compound  symmetry  case  method  remark  maximum zone-center phonon frequency (no LO-TO splitting) [1/cm]
SiGe3  P-4m2  +3.6% biaxial strain in the (001) plane  r2SCAN  without LO-TO splitting  382
rhombohedral indium fluoride (InF3)  R-3c, #167  under 5 GPa  r2SCAN  without LO-TO splitting  601